Computed values

DFT-r2SCAN predicts that SrMg2Ir2 (I4/mmm) has an elastic shear modulus of 35.0 GPa, a modulus of elasticity of 91.9 GPa, a Poisson's ratio of 0.31, a mass density of 8.18 g/cm3, a bulk modulus of 80.1 GPa and an A_U of 0.26.